Computed values

CaMnCr4Se8 [No. 216] was studied in PBEsol, where its lowest optical phonon at the zone centre (negative if imaginary) equals 73.30 cm⁻¹.